amorphous form of InGaZnO4, Zn atom (bonded to 3 O and 1 H; to 4 O without the defect; 1.72 Å from the defect) at an O vacancy holding two H (charge +2; as one H on metal and a hydroxyl; the missing O was bonded to 1 Ga and 3 Zn; nearest metals Zn at 1.8 Å, Zn at 1.9 Å, Zn at 2.7 Å, Ga at 3.1 Å and In at 3.4 Å); LAK on r2SCAN geometries (remark: such values missed their lab check; a learned potential made the glass); quadrupole coupling C_Q of ⁶⁷Zn -16.0 MHz